Calculated properties

According to rev-vdW-DF2, Ti(N(CH3)2)3Cp adsorbed on Si-terminated C54-TiSi2(111) precovered with 8.8 Si per nm² (slab cell with a surface area of 1.82 nm²) (remark: the search may have missed a lower arrangement of the layer) has a q_Bader(ads) of -0.04 e, a work function shift upon adsorption of -1.38 eV and a wavenumber of the stiffest harmonic adsorbate mode of 3151 cm-1.